First-principles data

Formula; Case; Theory; Remark; Result
a free-standing (101) film of 8 cation layers cut from polar orthorhombic (Pca21) ZrO2; polar axis c, at -1.5% biaxial strain, with 1 × (OH⁻ added on the positive face and H⁺ added on the negative face) per 36 Å² cell; r2SCAN+rVV10; not checked against measurements; "effective coordination number (ECN) in cation layer 1, counting from the positively polarised face 5.2; effective coordination number (ECN) in cation layer 2, counting from the positively polarised face 6.8; effective coordination number (ECN) in cation layer 3, counting from the positively polarised face 6.8; effective coordination number (ECN) in cation layer 4, counting from the positively polarised face 6.7; effective coordination number (ECN) in cation layer 5, counting from the positively polarised face 6.7; effective coordination number (ECN) in cation layer 6, counting from the positively polarised face 6.8"
unsupported (001) nanosheet comprising 6 cationic layers of orthorhombic Pca21-Hf0.5Zr0.5O2; polar c axis, layer-by-layer Hf/Zr ordering, NH2⁻ and H⁺ adsorbed on the positive and negative faces respectively, each at 1 per 26 Å²; r2SCAN+rVV10; not checked against measurements; "effective coordination number (ECN) in cation layer 1, counting from the positively polarised face 5.4; effective coordination number (ECN) in cation layer 2, counting from the positively polarised face 6.8; effective coordination number (ECN) in cation layer 3, counting from the positively polarised face 6.8; effective coordination number (ECN) in cation layer 4, counting from the positively polarised face 6.8; effective coordination number (ECN) in cation layer 5, counting from the positively polarised face 6.7; effective coordination number (ECN) in cation layer 6, counting from the positively polarised face 5.7"
a free-standing (100) film of 6 cation layers cut from polar orthorhombic (Pca21) HfO2; polar axis c, bare; r2SCAN+rVV10; not checked against measurements; "ECoN in cation layer 1 from the surface (mean of both sides) 4.9; ECoN in cation layer 2 from the surface (mean of both sides) 6.2; ECoN in cation layer 3 from the surface (mean of both sides) 6.6"